DFT results

SevenNet-l3i5 (machine-learned potential) predicts that the Ga_{Al} defect in Al₃V₃N₈ (R3, No. 146) (1 out of 6) has a substitution energy E_sub of 2.06 eV.
PBE+D3 predicts that the Si_{As} defect (site 1 of 4) in Ga₅PAs₄ (Cm, No. 8) (1 out of 20) (remark: doubtful: it includes the strain energy of another functional's geometry) has a substitution energy E_sub of 1.26 eV.
GGA-PBEsol gives the Ta_{Hf} defect in HfZr (P6̄m2, No. 187) (1 out of 18) a substitution energy E_sub of 0.65 eV.
MACE-MPA-0 (machine-learned potential) gives C substituting for N in ScN (I4/mmm) (under -3% of biaxial strain in the (001) plane, 1 in 16) a substitution energy E_sub of 3.77 eV.